the reaction 3/4 [AlH(CH3)2]2(g) + 1/2 [RhCl3]2(g) → Rh(s) + 3/2 Al(CH3)Cl2(g) + 3/2 CH4(g) / rev-vdW-DF2 (remark: this method missed its lab check, putting depositions too far uphill) / E_elec(products) − E_elec(reactants) -5.52 eV / Δ_rG at 200 °C, p_i = 1 bar for every gas -6.47 eV / Δ_rG at 300 °C, p_i = 1 bar for every gas -6.67 eV / Δ_rG at 400 °C, p_i = 1 bar for every gas -6.88 eV
indium gallium oxide (amorphous, 1 In per 5 Ga), In atom (neighbours O at 2.07, 2.07, 2.12, 2.13 and 2.37 Å; nearest metal Ga at 3.06 Å), defect-free, quenched sample 1 / r2SCAN meta-GGA (remark: not checked against measurements; a learned potential made the glass) / In 1s binding energy shift without final-state effects, relative to the In average in the defect-free film 0.34 eV
amorphous 1:1:4 indium-gallium-zinc oxide, O atom (bonded to 1 In, 1 Ga and 1 Zn at 1.85 to 1.99 Å), defect-free, quenched sample 3 / LAK on r2SCAN geometries (remark: such values missed their lab check; a learned potential made the glass) / oxygen-17 quadrupolar coupling C_Q 4.97 MHz
clean Si(100)-p(2×2) with buckled dimers, surface Si atom (bonded to 3 Si, and to Ta of the adsorbate; 0.3 Å below the adsorbate-free surface's top heavy atom) beside reacted TaCl5 (split into Cl4Ta (on Si) and Cl (on Si)), coverage 0.85 per nm² / PBEsol ΔSCF on r2SCAN+rVV10 geometries (remark: its lab check passed, but had no case like this; other products may be lower) / Si 2p3/2 core ionization energy (relative to the vacuum level of the surface with no adsorbate, calibrated using one experimental peak) 104.42 eV / ΔE_B(Si 2p3/2) relative to the substrate line 0.08 eV
gas-phase abstraction Mo((CH3)3CN)2(N(CH3)2)2 + H → Mo(CH3C(CH2)(CH3)N)((CH3)3CN)(N(CH3)2)2 + H2 / ωB97X-D3(BJ) / entropy change from separated reactants to the transition state on the doublet potential energy surface at 298 K and 1 bar -89.2 J/(mol K) / ZPE contribution to ΔH‡ relative to the separated reactants on the doublet surface -6.2 kJ/mol
Mg interstitial in a-TiN, relaxed from the largest voids, mean over sites / RPBE on r2SCAN geometries (remark: the same calculation in r2SCAN missed its lab check; a learned potential made the glass; single hops understate the barrier to diffusion) / lowest single-hop migration barrier 1.61 eV / E_sol at the saddle point of the easiest hop, referenced to bulk Mg 1.87 eV
Mg2Ir5GeB2 in P4/mbm, r2SCAN structure / r2SCAN with spin–orbit coupling / ρ₀λ product along a (constant mean free path approximation) 45.0 ×10⁻¹⁶ Ω m² / c-axis ρ₀λ figure of merit in the constant-mean-free-path approximation 17.4 ×10⁻¹⁶ Ω m² / ratio λ/⟨σ⟩ of mean free path to direction-averaged conductivity (constant λ) 29.4 ×10⁻¹⁶ Ω m²
Ca-doped m-HfO2 (P21/c), 3.12 cat% Ca, with 1.56% compensating O vacancies, clamped to the polar phase's (111) plane at +1% biaxial strain, in its own lowest orientation, one quasi-random Hf31CaO63 cell / r2SCAN meta-GGA (remark: not checked against measurements) / total energy relative to the ferroelectric orthorhombic (Pca2_1) film 26.4 meV per formula unit
Al2O3 glass, reaction Al-O + H2 → Al-H + H-O of one molecule with one Al-O bond, at one 1.72 Å bond picked for a low transition state, with the attacked Al bonded to 4 O, and the leaving O to 3 Al at angles of 127° and 148° to the bond / rev-vdW-DF2 on r2SCAN+rVV10 geometries (remark: the same calculation in r2SCAN+rVV10 missed its lab check on reaction energies; a learned potential made the glass; other bonds change too; the search is unsure in glasses with a metal; the attacked bond doesn't fully break; includes a lasting rearrangement of the glass) / reaction energy ΔE referenced to the isolated molecule and the bare glass, negative if favorable 1.00 eV
unsupported (001) nanosheet comprising 3 cationic layers of orthorhombic Pca21-Hf0.5Zr0.5O2, polar axis c, Hf and Zr in alternate planes, with 1 × (OH⁻ added on the positive face and H⁺ added on the negative face) per 26 Å² cell / PBEsol on r2SCAN+rVV10 geometries (remark: not checked against measurements; sensitive to the arrangement of H) / vacuum level step across the film (positive-polarization side minus negative-polarization side) -0.23 eV
rutile TiO2 with 1 Ca_Ti and 2 H_i per 16-f.u. cell, lowest arrangement found, stress-free, space group P1, the ideal rutile cell's axes a ≤ b, single domain at 0 K and fixed strain / DFT (PBEsol) (remark: the same calculation in r2SCAN+rVV10 missed its lab check; the rutile cell can't hold a distortion that may lower it; undoped rutile TiO2 comes out much too soft) / large-signal permittivity along c over ±1 MV/cm 190 / induced dipole moment per unit volume at 1 MV/cm along +c or −c, whichever is dielectrically stiffer 14.86 μC cm⁻² / stored energy density U for a 1 MV/cm field in the less polarizable sense of the c axis 7.04 J/cm³ / induced polarization P_ind at E = 1 MV/cm (along c, softer polarity) 18.65 μC cm⁻² / stored energy density at 1 MV/cm along c (softer field polarity) 9.49 J/cm³
a-Si3N4 (4.3 F nm⁻², 4.3 NH nm⁻²), etch step (*N)3SiF + HCl(g) → (*N)2SiClF + *NH (HCl breaking the Si-N back bond), at the Si that starts bonded to F at 1.58, N at 1.73, N at 1.77 and N at 1.80 Å, whose 1.77 Å bond breaks, 1.16 nm² cell / rev-vdW-DF2//r2SCAN+rVV10 (remark: r2SCAN+rVV10 missed its lab check on barriers; a higher saddle may lie on the way; its edge-sharing tetrahedra may be unusually reactive; one patch of a glass that a learned potential made; one site of one small amorphous model; the saddle covers only a later part of the step; the saddle covers only part of the step; the surface is metastable, as it has a lower form) / back-reaction barrier 0.39 eV